Calculated properties

Task: estimate the PBEsol result for GaAlP2 in Pmn21 (+3% biaxial strain in the (001) plane).
Answer: lowest ω_opt(Γ) (< 0 if imaginary) 99.39 cm-1

Q: What does PET-OMAD-S (machine-learned potential) give for stannite Cu2CdSiTe4 in I-42m (+2.4% uniaxial strain along [110], other dimensions held)?
A: The E_strained − E_unstrained is 4.148 meV/atom and the σ (uniaxial, tension positive) is 1.995 GPa.

Q: What does revPBE give for CrWN2 in P-6m2 (remark: doubtful)?
A: The largest local magnetic moment (spin contribution) is 1.017 μ_B.

Task: estimate the r2SCAN result for CsNaSe in F-43m (remark: doubtful).
Answer: lowest ω_opt(Γ) (< 0 if imaginary) 89.74 cm-1

Task: estimate the PBE result for Pb2SnZrO6 in Fm-3m.
Answer: electron effective mass m* 0.29 m0

Q: What does PBEsol give for Ga4PAs2Sb in Amm2 (+1% uniaxial strain along [010])?
A: The computed band gap is 0.0 eV.

Q: What does PBE give for Ti2CdN2 in P4mm (at 10 GPa)?
A: The cell volume per atom is 15 Å3/atom.

Task: estimate the optB88-vdW result for KSe in P-62m.
Answer: computed band gap 0.5 eV

Q: What does LDA give for InGaO3 in P63/mmc (-0.8% biaxial strain in the (0001) plane)?
A: The harmonic mean of the directional hole effective masses is 1.598 m0, the E_strained − E_unstrained is 1.507 meV/atom and the average in-plane stress (tensile positive) is -2.754 GPa.

Task: estimate the PBE+D4 result for anti-CdI2-type Ag2O (-1% uniaxial strain along [11-20]).
Answer: electronic density of states at the Fermi level N(EF) 0.681 states/eV per atom, mean magnitude of the group velocity on the Fermi surface 3.640 10⁵ m/s, E_strained − E_unstrained 0.248 meV/atom and σ (uniaxial, tension positive) -0.525 GPa

Task: estimate the PBE+U result for Rb3NiGe2O7 in C2/c.
Answer: magnetization M 0.2 μB per atom

Task: estimate the PET-OMat-S (machine-learned potential) result for Ba2HfReO6 in P4/mmm (+3.38% shear strain between [110] and [001]).
Answer: E_strained − E_unstrained 3.819 meV/atom and shear stress σs 2.586 GPa

Task: estimate the r2SCAN result for Cd2SeTe in R3m.
Answer: cell volume per atom 32 Å3/atom

Q: What does PBEsol give for FeCoGa2 in P4/mmm (-2.4% uniaxial strain along [110])?
A: The electronic density of states near the Fermi level (within about 0.2 eV) is 0.737 states/eV per atom, the mean magnitude of the group velocity on the Fermi surface is 2.679 10⁵ m/s, the spin polarization near the Fermi level is -51.12 %, the largest local magnetic moment (spin contribution) is 0.501 μ_B and the σ (uniaxial, tension positive) is -6.694 GPa.

Q: What does PBEsol give for W3TaSi8 in Immm?
A: The crystallographic density Dx is 9.725 g/cm^3, the mean nearest-neighbor separation is 2.620 angstrom, the length of lattice vector a is 4.548 angstrom, the lattice constant b is 7.898 angstrom, the c-axis length is 9.099 angstrom and the average Ta-site bond length (10 nearest neighbors) is 2.633 angstrom.

Q: What does PBE+D3(BJ) give for Be4TeSe7 in F-43m?
A: The cell volume per atom is 24 Å3/atom.

Task: estimate the PBE result for hexagonal WN in P-6m2 (+1.2% uniaxial strain along [1-100]).
Answer: mean lateral strain ε_lat -0.280 %

Task: estimate the AM05 result for MgCd4O5 in Cm (at 5 GPa).
Answer: cell volume per atom 15 Å3/atom

Task: estimate the PBEsol result for a free-standing 2D crystal of Bi3SbTe6 (-1.5% biaxial strain in its plane).
Answer: ionisation energy 5.1 eV

Task: estimate the PBE result for TiReS4 in P-6m2.
Answer: electronic density of states near the Fermi level (within about 0.2 eV) 0.712 states/eV per atom

Task: estimate the HSE06@PBE result for PbSnTe2 in R-3m.
Answer: computed min. direct gap 0.535 eV

Task: estimate the MACE-MPA-0 (machine-learned potential) result for TlBiTeSe in C2/m.
Answer: VRH shear modulus G 14.71 GPa and Hill-averaged Young's modulus 37.74 GPa

Q: What does PBEsol give for monoclinic Ga2O3 (+1.5% uniaxial strain along [100])?
A: The maximum distance from Ga to its first-shell neighbors is 2.075 angstrom and the mean lateral strain ε_lat is -0.460 %.

Task: estimate the SevenNet-0 (machine-learned potential) result for Sr2NbRuO6 in P4/mbm.
Answer: ΔEf -2.4 eV atom⁻¹

Task: estimate the PBEsol result for LaY3O6 in R3 (+1.2% biaxial strain in the (0001) plane).
Answer: E_strained − E_unstrained 3.677 meV/atom and average in-plane stress (tensile positive) 3.440 GPa

Q: What does r2SCAN give for ZrTi3O8 in P2/m?
A: The computed min. direct gap is 2.383 eV.

Q: What does PBEsol give for LaPdRuSn2 in I-4m2 (+0.8% uniaxial strain along [001])?
A: The electronic density of states near the Fermi level (within about 0.2 eV) is 0.615 states/eV per atom, the E_strained − E_unstrained is 0.318 meV/atom and the σ (uniaxial, tension positive) is 0.703 GPa.

Q: What does r2SCAN give for Ti3MoS8 in P-6m2 (+2.4% uniaxial strain along [11-20]) (remark: doubtful)?
A: The electronic density of states near the Fermi level (within about 0.4 eV) is 0.202 states/eV per atom.

Task: estimate the revPBE result for La8Te in P-62m (+4.5% biaxial strain in the (11-20) plane).
Answer: electronic density of states near the Fermi level (within about 0.2 eV) 1.485 states/eV per atom

Q: What does PBEsol give for Mn3CuZn4 in Cmmm?
A: The maximum distance from Cu to its first-shell neighbors is 2.730 angstrom.

Task: estimate the PBE result for Sc2In2AlN5 in I4mm (+2.4% uniaxial strain along [001]).
Answer: E_strained − E_unstrained 3.542 meV/atom and σ (uniaxial, tension positive) 3.939 GPa

Q: What does LDA give for ZrO2 in Pbcn?
A: The harmonic mean of the directional hole effective masses is 2.454 m0.